[r2SCAN with HSE06 band edges] zinc-blende AlAs, Rh_{Al}: highest stable charge = 2 e, lowest stable charge = -1 e
[ωB97M-V//ωB97X-D3(BJ)] gas-phase dissociation Zr(OEt)2⁻ → Zr(OEt) + OEt⁻ (remark: not checked against measurements): dissociation energy at 0 K = 3.91 eV